KAl$_2$BiO$_6$ (R3), at 8 GPa by hybrid DFT (HSE06) -> calculated band gap 1.62 eV
In$_3$AlP$_2$As$_2$ (P3m1), -4.5% uniaxial strain along [1-100], other dimensions held by RS-DDH+SOC -> calculated smallest direct gap 0.943 eV
K6B2AsP3 (P1) by DFT (r2SCAN) -> volume 29.5 Å³/atom
In$_2$Ga$_2$AlSb$_5$ (I$\bar{4}$m2) by DFT (PBEsol) -> volume 31.0 Å³/atom
HfV$_3$C$_2$N$_2$ (Pmmm) by optB86b-vdW (remark: doubtful: it includes the strain energy of another functional's geometry) -> formation energy -0.95 eV/atom
Ti$_2$CGe (R3m) by DFT (PBEsol) -> density of states within about 0.2 eV of the Fermi level 0.449 states/eV per atom, mean Fermi velocity 4.412 10⁵ m/s, Drude plasma energy (mean over directions) 4.732 eV, Drude plasma energy (in the basal plane) 5.293 eV, Drude plasma energy (along c) 3.340 eV, resistivity times mean free path, ρλ (mean over directions) 11.92 10⁻¹⁶ Ω m²
CsSbN (C2/m) by DFT-LDA -> density of states within about 0.4 eV of the Fermi level 0.646 states/eV per atom
HgMg$_3$S$_2$Te$_2$ (P3m1) by DFT (PBEsol) -> bulk modulus 44 GPa
CuAlBr$_4$ (I$\bar{4}$) by PBEsol0 -> bulk modulus 9 GPa
MnNi$_5$ (Cmmm) by hybrid DFT (HSE06) (remark: without LO-TO splitting) -> highest zone-center phonon frequency 276 cm-1
MoRh$_6$Al (P4/mmm) by r2SCAN+SOC -> volume 13.8 Å³/atom
Na$_2$Ga$_2$OSe$_3$ (C2) by SevenNet-0 (machine-learned potential) (remark: without LO-TO splitting) -> highest zone-center phonon frequency 564 cm-1